DFT results

We ran HSE06+D3 on InSb3Se6 (P21/m) and found that its calculated smallest direct gap is 0.88 eV, its calculated electronic band gap E_g with SOC included is 0.81 eV, its D_calc is 6.03 g/cm^3 and its formation energy with respect to competing phases is 18 meV per atom.

When monoclinic Mg₂MnNb₂O₈ (C2/c) is calculated with r2SCAN+U, the calculated smallest direct gap is 2.92 eV.